Simulation summary

According to PET-OMat-S+D3(BJ) (machine-learned potential), Sc2In2GaN5 (R3m) has a bulk modulus of 191 GPa.

According to r2SCAN, monoclinic Mo2AsS2 (P21/m) has a shortest distance between two atoms of 2.337 Å.

At the AM05 level, the (100) surface of TiPt5 (Cmmm) (7.7 Å film) shows a work function of 5.0 eV.

At the AM05 level, neutral V(Nb) (site 5 of 5) in tetragonal TaNb14Sb (P4/mmm) (32-atom host supercell) shows a density of states within about 0.4 eV of the Fermi level of 1.158 states/eV per atom.

According to PBEsol+DMFT, Li(Ni) (site 3 of 5) in rhombohedral CoPd2Ni5 (R3m) (with 5% lithium) has a largest lasting moment of a d shell in the paramagnet of 1.468 μB and a largest instantaneous moment of a d shell of 1.830 μB.

At the HISS level, Cl(S) (site 2 of 4) in monoclinic SrB2S4 (Cc) (1 in every 24 substituted) (remark: doubtful: the cell isn't fully relaxed) shows a theoretical widest gap near the Fermi level of 2.583 eV, a theoretical gap between filled and empty levels of 1.285 eV, a net spin moment of the cell of 1 μB and a largest spin moment on one atom of 0.292 μB.

At the r²SCAN+D3(BJ)-ATM level, a (010)-oriented orthorhombic Li3NbO4 surface (Pmn21) (d_slab = 11.2 Å) shows an electron affinity of 1.0 eV.

According to HSE12s, Ta3V2Mo3 (Immm) has a theoretical band gap of 0.0 eV.

At the r2SCAN level, Zr2AgIn (I4/mmm) shows a lattice constant a of 4.403 Å and a lattice constant c of 8.610 Å.

According to HSE06, tetragonal TaCo4Al5 (P4/mmm) (remark: doubtful: it includes the strain energy of another functional's geometry) has a formation energy of -0.4 eV/atom.

At the PBEsol level, a neutral O interstitial in Sc4Ru3Si (P4/mmm) (32-atom cell) shows a density of states within about 0.4 eV of the Fermi level of 0.507 states/eV per atom.

According to r2SCAN, Bi substituting for Te (site 6 of 7) in W2Mo2STe7 (P1) (1 in 14) (remark: doubtful: the moment doesn't fit the electron count, so bands are partly filled on this k-mesh) has a net spin moment of the cell of 0.557 μB and a largest spin moment on one atom of 0.120 μB.